Formula, Symmetry, Theory, Result
MoOF4, C2/c, r2SCAN+rVV10, density ρ 3.734 g/cc; mean distance to the closest neighbouring atom 1.791 angstrom; unit-cell parameter a 18.19 angstrom; lattice parameter b 5.568 angstrom; c-axis length 14.42 angstrom; conventional-cell β 113.7 degrees
Y3Si, Pm-3m, DFT-r2SCAN, density ρ 4.852 g/cc; mean distance to the closest neighbouring atom 3.292 angstrom; unit-cell parameter a 4.655 angstrom; Y-site bond length averaged over the 12 nearest neighbours 3.292 angstrom
TiB12, Fm-3m, DFT-r2SCAN, density ρ 2.983 g/cc; mean distance to the closest neighbouring atom 1.748 angstrom; unit-cell parameter a 7.340 angstrom; Ti-site bond length averaged over the 24 nearest neighbours 2.726 angstrom
In3GaAs3P, Cm, DFT-r2SCAN, density ρ 5.294 g/cc; mean distance to the closest neighbouring atom 2.510 angstrom; unit-cell parameter a 13.91 angstrom; lattice parameter b 4.204 angstrom; c-axis length 7.297 angstrom; conventional-cell β 99.94 degrees